DFT results

When PH<sub>3</sub> on fluorinated m-HfO<sub>2</sub>(-111), surface F density 18.3 × 10¹⁴ cm⁻² (molecular adsorption, coverage 0.76 nm⁻²) is calculated with RPBE-D3//r2SCAN+rVV10 (remark: not checked against measurements; the surface is metastable, as it has a lower form; a bond of the surface opens), the adsorption energy (negative if bound) is -0.42 eV. We ran r2SCAN+rVV10 on SiH2(NEt2)2 adsorbed on Ru(0001), with a quarter layer of O in hcp hollows (2×2) (molecular adsorption, coverage 0.57 nm⁻²) (remark: not checked against measurements; partly dissociated, with a bond stretched by over 18%; at best metastable, as a reacted form is lower in r2SCAN+rVV10; a bond of the surface opens) and found that its adsorption energy (negative if bound) is -2.54 eV. When PH<sub>3</sub> adsorbate on NiSi<sub>2</sub>(111), Si-terminated is calculated with r2SCAN+rVV10//rev-vdW-DF2 (remark: the same calculation in rev-vdW-DF2 missed its lab check), the adsorption energy (negative if bound) is -0.54 eV. When Al(iPr-amd)Cl<sub>2</sub>* on the mixed Al/Ni termination of NiAl(110) (iPr-amd: N,N'-diisopropylacetamidinate) is calculated with optB88-vdW//rev-vdW-DF2 (remark: the same calculation in rev-vdW-DF2 missed its lab check), the adsorption energy (negative if bound) is -1.33 eV and the formation energy (against Al(s), CH4(g), NH3(g), HCl(g) and H2(g)) is 1.31 eV.